Simulation summary

Task: estimate the B1WC result for V_Sb^0 (site 3 of 3) in Al3InPSb3 (Pmm2, #25) (32-atom cell) (remark: doubtful).
Answer: cell spin magnetic moment 0.500 μB and largest local magnetic moment (spin contribution) 0.047 μB

Task: estimate the DFT-r2SCAN result for the (010) surface of MnKCl3 (P2_1/m, #11) (7.8 Å film) (remark: not the ground state).
Answer: surface energy σ 0.15 J/m²

Q: What does DFT-r2SCAN give for Sn substituting for In (site 2 of 2) in In3Al3B2N8 (Cmm2) (1 in 6)?
A: The lattice parameter a is 6.185 Å, the unit cell dimension b is 6.268 Å, the c is 8.903 Å, the ⟨dNN⟩ (dopant site, 4-fold coordination) is 2.073 Å and the change in average atomic volume is 0.116 %.

Q: What does DFT-HSE06 give for Na5HCl4 (R-3m, #166)?
A: The formation enthalpy is -1.56 eV per atom.

Q: What does HSEsol give for the (10-10) surface of Zr2Si (P-62m, #189) (12.7 Å film)?
A: The workfunction is 3.61 eV.

Task: estimate the vdW-DF-C09 result for Ba_i^0 in Au3BaSi (I4mm, #107) (25-atom cell).
Answer: near-Fermi-level density of states (DOS, window half-width ≈ 0.4 eV) 0.378 states/eV per atom

Task: estimate the PBEsol+SOC result for the (10-10) surface of AlPdGd (P-62m, #189) (6.2 Å film).
Answer: workfunction 2.89 eV

Task: estimate the r2SCAN+rVV10 result for Sc4Se3STe2 (Cm, #8).
Answer: formation enthalpy -1.78 eV per atom